Calculated properties

According to GW (G₀W₀@PBE), W2SSe3 (No. 156) (-0.75% biaxial strain in the (0001) plane) (remark: doubtful) has a calculated band gap of 1.23 eV. According to GW (G₀W₀@PBEsol), LaBiAl2O6 (P4/mmm) has a calculated band gap of 4.12 eV. At the r²SCAN level, Au4InGe (No. 146) shows a calculated band gap of 0.00 eV. At the GGA-PBE level, Li2MnV3O8 (No. 160) (at 2 GPa, started as R3) shows a largest spin moment on one atom of 3.620 μB and an enthalpy relative to the R3m structure of 0.00 meV/atom.